{"compound": "cubic ordered In0.25Al0.75P", "space_group": "P-43m, cubic", "system": "point defect Ge(P), an ordered alloy", "method": "r2SCAN meta-GGA", "remark": "this charge state isn't settled", "Bader charge of the Ge atom in charge state +1 [e]": -1.48}
{"compound": "a-In-Zn-O (cation ratio In:Zn = 1:2)", "system": "O atom (bonded to 3 In and 1 Zn; 3.58 Å from the defect) at interstitial H (charge -1; as H on metal; nearest metals Zn at 1.9 Å, In at 1.9 Å, Zn at 1.9 Å, Zn at 3.2 Å and Zn at 3.2 Å)", "method": "r2SCAN meta-GGA", "remark": "such values missed their lab check; a learned potential made the glass; usually not the lowest form at this charge; includes a lasting rearrangement of the glass", "¹⁷O quadrupole coupling C_Q (eQV_zz/h) [MHz]": -2.43, "η (EFG)": 0.21}
{"compound": "wurtzite GaN", "space_group": "P63mc", "system": "Fe on Ga's site next to Mg on Ga's site, charge -1, Cs symmetry, atom: the defect's Mg, with 4 N as neighbours", "method": "r2SCAN meta-GGA", "single-atom spring constant k_max along the stiffest direction with all other atoms clamped [eV/Å²]": 14.5, "middle eigenvalue of the on-site force-constant matrix with all other atoms held fixed [eV/Å²]": 13.9, "self-force constant along the softest principal axis with the rest of the lattice frozen [eV/Å²]": 12.7}
{"compound": "[Hf(OH)6]²⁻(aq) + C6H5NO2(aq) ⇌ [Hf(C6H4NO2)(OH)5]²⁻(aq) + H2O", "system": "ligand, in any protonation state: picolinate", "method": "PBE0-D3(BJ)/SMD//B3LYP-D4 with 12 explicit outer waters", "remark": "not checked against measurements, and ωB97M-V/SMD's mean absolute error on binding constants is 2.5 log units; a structure keeps a stray imaginary mode", "log K_eq at 25 °C": 4.7}
{"compound": "the reaction MoCp2Cl2* + B* → MoCp2Cl* + BCl* on Mo(110) precovered with 24.0 B per nm²", "system": "1.75 nm² cell", "method": "harmonic transition-state theory on RPBE//rev-vdW-DF2", "remark": "the search may have missed a lower arrangement of the layer; the path may rise further; only an estimate, as no saddle converged; may be too fast, as any rise to the separated fragments isn't counted", "log10 of the site-normalized forward rate constant in s⁻¹ at unit coverages, 200 °C": 4.9, "log10 of the site-normalized forward rate constant in s⁻¹ at unit coverages, 300 °C": 6.3, "log10 of the site-normalized forward rate constant in s⁻¹ at unit coverages, 400 °C": 7.3}
{"compound": "wet-etch step in which H3PO4 in water breaks the Si-O bond of the SiO2 cluster model SiF3-OSiH3", "system": "6 further explicit waters, etchant at 1 mol/L, associative path", "method": "ωB97M-V/C-PCM//B3LYP-D4", "remark": "this method missed its lab check", "overall free-energy barrier ΔG‡ (25 °C, largest climb from the reactants or any earlier minimum) [kJ/mol]": 58.5, "base-10 logarithm of the per-bond Eyring rate in s⁻¹ at 25 °C and an etchant concentration of 1 mol L⁻¹": 2.5}
{"compound": "interfacial Ge in the Mo(110)/Ti-TiN(111) coincidence interface (Ti-terminated TiN)", "system": "one solute atom per 0.98 nm², matched at 14:13 surface cells, rotated by 0.8°, TiN strained by 0.2% and -2.7%", "method": "RPBE", "remark": "the same calculation in r2SCAN missed its lab check; an idealized interface, with no sites tried inside the TiN", "effect of solute on work of separation, per solute atom, Rice-Wang (positive = cohesion-enhancing, negative = embrittling), Mo-side fracture surface carrying the solute [eV]": -0.98}
{"compound": "solid Os(C7H7O)(C5H5) (C7H7O has SMILES CC([O-])=C1C=CC=C1)", "system": "molecular crystal, space group P21/c, 4 formula units per primitive cell, hypothetical packing copied from the Ru analogue", "method": "PBE0-D4//rev-vdW-DF2", "remark": "the same calculation in rev-vdW-DF2 missed its lab check on differences between like compounds", "ΔE_sub (static, no vibrations) [kJ/mol]": 106.5, "molar enthalpy of sublimation at T = 298 K [kJ/mol]": 100.1, "static sublimation energy (D4 dispersion term only) [kJ/mol]": 100.4}
{"compound": "amorphous SiO2 with 4.1 OH groups/nm²", "system": "C atom (in C4H10AlO; bonded to H, O and 2 C) of the adsorbed product of the step O-H* + AlMe2(OiPr) → O-AlMe(OiPr)* + CH4, coverage 0.69 per nm²", "method": "HSE06 ΔSCF on r²SCAN+rVV10 geometries", "remark": "its lab check passed, but had no case like this; one small patch, and a learned potential made the glass; the surface is metastable, as it has a lower form; the product may have lower forms", "C 1s binding energy (referenced to the vacuum level of the adsorbate-free surface, calibrated to one measured line) [eV]": 291.99}
{"compound": "gas-phase reaction CoCp(CO)2 + Si(OCH3)(OSiH3)3 → Co(CH3O)(CO)2 + Si(OSiH3)3(cyclo[CHCHCHCHCH])", "system": "second reactant: a molecular model of a methoxy group; surface modeled: silica", "method": "ωB97X-D3(BJ)", "entropy of the transition state of step 1 in the 2-step triplet path relative to the isolated reactants at 298 K and 1 bar [J/(mol K)]": -231.0, "ZPE contribution to the activation enthalpy ΔH‡ relative to separated reactants, triplet path, step 1 of 2 [kJ/mol]": -2.7}
{"compound": "dimerized 2×1 (100) surface of Si0.5Ge0.5 with one hydrogen atom chemisorbed on each dimer atom", "system": "band of the antisymmetric C-H stretch of CH3 bonded to C (6 modes per cell) at the reacting site after the step Si-H* + Hf(NEtMe)4 → Si-Hf(NEtMe)3* + HNEtMe, 1.2 nm² cell", "method": "r²SCAN+rVV10", "remark": "one random arrangement of the alloy; the product may have lower forms", "intensity-weighted mean harmonic frequency [1/cm]": 3093, "anharmonicity-corrected wavenumber (Morse model) [1/cm]": 2964, "harmonic frequency with H replaced by D [1/cm]": 2291}
{"compound": "free-standing Hf0.5Zr0.5O2 slab (parent phase: tetragonal P42/nmc, orientation: (101), cation layers: 6)", "system": "indexed on a 3.6 × 3.6 × 5.2 Å cell, Hf and Zr in alternate planes, 1×2 cell, bare, doped with 2 La for Hf and 1 O vacancy per 90 Å² cell, dopants in the middle layers", "method": "one-shot HSE06 on r²SCAN+rVV10 orbitals and geometries", "remark": "not checked against measurements; the doped film is only metastable; the k-mesh can miss a band edge", "IP (face with the higher vacuum level prior to doping) [eV]": 7.83, "ionisation energy at the face with the lower vacuum level before doping [eV]": 7.79, "χ at the face whose vacuum level was higher before doping [eV]": 2.48, "χ at the face whose vacuum level was lower before doping [eV]": 2.44, "calculated band gap (counting any surface states) [eV]": 5.35}
{"compound": "a-Ga-Zn-O (cation ratio Ga:Zn = 2:1)", "system": "O atom (neighbours Ga at 1.89 Å (which has 5 O), Zn at 1.91 Å (4 O), Ga at 1.92 Å (5 O); 3.2 Å from the defect) at interstitial H (charge -1; as H on metal; nearest metals Ga at 1.6 Å, Zn at 1.8 Å, Ga at 3.0 Å, Ga at 3.1 Å and Ga at 3.2 Å)", "method": "LAK on r²SCAN geometries", "remark": "such values missed their lab check; a learned potential made the glass; usually not the lowest form at this charge; includes a lasting rearrangement of the glass", "¹⁷O quadrupole coupling C_Q (eQV_zz/h) [MHz]": 4.20, "η (EFG)": 0.22}
{"compound": "GaF3(01-12) surface at its five-coordinated site", "system": "reaction Ga* + 3 F* + CH3SH(g) → Ga vacancy + GaF2(SCH3)(g) + HF(g) at a top Ga atom (originally bonded to 5 F), 2.01 nm² cell", "method": "ωB97M-V//r²SCAN+rVV10", "remark": "r2SCAN+rVV10 missed its lab check on which materials etch", "ΔE_overall per atom removed [eV]": 4.26}
{"compound": "BCl3 on AlN(0001) with the top Al atoms 75% OH- and 25% H2O-covered", "system": "coverage 1.00 per nm², intact", "method": "RPBE-D3//r²SCAN+rVV10", "remark": "not checked against measurements; the slab has an unscreened polarization field; the surface is metastable, as it has a lower form; a bond of the surface opens", "energy of adsorption, negative when adsorption is favorable [eV]": -1.37}
{"compound": "ordered Hf0.5Zr0.5O2", "space_group": "P-1, triclinic", "system": "point defect As(O), an ordered alloy, on the 2i site with 1 Hf + 2 Zr + 1 O neighbours at a mean 2.20 Å", "method": "r²SCAN with HSE06 band edges", "remark": "an unsure finite-size correction; the host's gap may be too narrow; this method missed its lab check", "(+7/+5) transition level above the valence band [eV]": 0.95, "(+7/+5) transition level below the conduction band [eV]": 4.43}